Simulation summary

formula & space group & system & method & remark & result \\
\hline
Al3CuHf2 & Cm & - & GGA-PBEsol & - & density of states within about 0.2 eV of the Fermi energy 0.365 states/eV per atom \\
HgMgSeTe & P3m1 & (11-20) facet, 6.7 Å thick layer & PET-MAD-S 1.6 (machine-learned potential) & - & specific surface energy 0.28 J/m2 \\
Si2CGe & P3m1 & neutral C-on-Si antisite (3-fold site), 36-atom cell, from the pure elements & r²SCAN+D3(BJ) & doubtful: it includes the strain energy of another functional's geometry & E_f 5.00 eV \\
HfGe2SiO8 & Cmmm & neutral O vacancy (next to 2 Ge and 1 Si), 24-atom cell & GGA-PBEsol & - & average displacement of first-nearest-neighbor atoms away from the defect site -0.014 Å; maximum change in position of a host atom 0.250 Å \\
ScAlN2 & - & (11-20) film, about 9 Å thick ({110} on the underlying cubic axes) & HSE & - & theoretical bandgap energy 2.18 eV \\
AuCoFe2 & Pmmm & (110) facet, 6.5 Å thick layer & DFT-LDA & doubtful & spin polarization near the Fermi level -65.14 % \\
Ni2SrGe2 & I4/mmm & (100) facet, 4.2 Å thick layer & GGA-PBE & - & density of states within about 0.2 eV of the Fermi energy 0.605 states/eV per atom \\
Ag3IBr2 & P-3m1 & point defect V_Ag⁰ (next to 6 Br), 24-atom supercell & HSE & - & theoretical largest energy gap near the Fermi level 1.933 eV; theoretical energy gap between occupied and unoccupied states 0.000 eV; highest spin magnetic moment among all atomic sites 0.144 Bohr magnetons \\
AlBP2 & - & sheet & r²SCAN & - & ionization potential (IP) 5.43 eV \\
Li7Pb2 & Cmmm & - & PW91 & - & density of states within about 0.4 eV of the Fermi energy 0.207 states/eV per atom \\
TiSiO4 & C2/m & neutral Ti vacancy, 36-atom cell, from the pure elements & MACE-MPA-0 (machine-learned potential) & - & E_f 10.93 eV \\
Ag8O3F & P-3m1 & - & GGA-PBEsol & - & formation energy from the elements -0.19 eV/atom \\
LiAgS & Cmcm & - & GGA-PBE & - & formation energy from the elements -0.66 eV/atom \\
MoWGeSi3 & Amm2 & (010) facet, 6.9 Å thick layer & PW91 & doubtful: it includes the strain energy of another functional's geometry & specific surface energy 1.99 J/m2 \\
TiW & Cmmm & (100) surface, 6.3 Å film & r²SCAN & - & specific surface energy 2.89 J/m2 \\
Pt2VSe6 & C2/m & - & PBE+D3(BJ) & - & average volume per atom 20.0 A^3/atom \\
TiW3Te6S2 & - & sheet & r²SCAN & - & density of states within about 0.4 eV of the Fermi energy 0.412 states/eV per atom \\
CaZn3Se4 & Amm2 & - & r²SCAN & - & theoretical smallest direct gap 1.784 eV \\
MgZnO2 & Amm2 & neutral O vacancy (site 1 of 6), 24-atom cell, from the pure elements & MACE-MPA-0 (machine-learned potential) & - & E_f 5.56 eV \\
silicon monophosphide & - & sheet & GGA-PBE & - & ionization potential (IP) 5.83 eV \\
alpha-NaH2N & Fddd & point defect Na_i⁰, 32-atom supercell, referenced to the pure elements & rSCAN & doubtful: it includes the strain energy of another functional's geometry & E_f 0.95 eV \\
ordered Ga0.5Al0.5 & C2/m & (100) facet, 14.2 Å thick layer & GGA-PBEsol & - & mean nearest-neighbour distance 2.832 Å; film thickness (nucleus to nucleus) 11.97 Å; minimum nearest-neighbour distance 2.827 Å \\
Pt2SnSe6 & P-3m1 & point defect Sb_Se (site 1 of 3), 1 in every 24 substituted & PBE+D3(BJ) & - & substitutional energy 0.19 eV \\
epsilon-gallium(II) telluride & P-6m2 & point defect Pb_Ga (site 1 of 2), 1 in every 16 substituted & MACE-MPA-0+D3(BJ) (machine-learned potential) & - & substitutional energy 0.93 eV \\
BiSb3S3Te3 & Cm & sheet, layer count 2 & PBE+D3(BJ) & - & theoretical bandgap energy 0.26 eV \\
TaNbCN & P63mc & under -0.8% of biaxial strain in the (0001) plane & SCAN & doubtful: the average over energy may be far from the value at the Fermi level itself, and can even change the other way & density of states within about 0.4 eV of the Fermi energy 0.281 states/eV per atom \\
ScMg2 & P63/mmc & point defect Ar_i⁰, in the magnesium-rich limit, using a cell of 24 atoms & r²SCAN & - & E_f 4.77 eV \\
ordered W0.5Mo0.5Te2 & P-6m2 & - & r²SCAN+rVV10 & doubtful: it includes the strain energy of another functional's geometry & formation energy from the elements -0.19 eV/atom \\
NbNaSeS & P-6m2 & (11-20) facet, 8.5 Å thick layer & DFT-LDA & - & mean nearest-neighbour distance 2.518 Å; film thickness (nucleus to nucleus) 7.489 Å; minimum nearest-neighbour distance 2.355 Å \\
TeSe5 & C2 & - & PBE+D3(BJ) & - & lattice parameter along the a axis 7.142 Å; b 4.062 Å; c-axis length 10.55 Å \\
BiCuSCl2 & Cmcm & point defect Se_S, 1 in every 6 substituted & r²SCAN+rVV10 & doubtful: it includes the strain energy of another functional's geometry & substitutional energy 0.24 eV \\
WMoS2Se2 & Cm & sheet, 1 layer & PET-OMAD-S+D3(BJ) (machine-learned potential) & - & energy of cleavage 0.88 J/m2 \\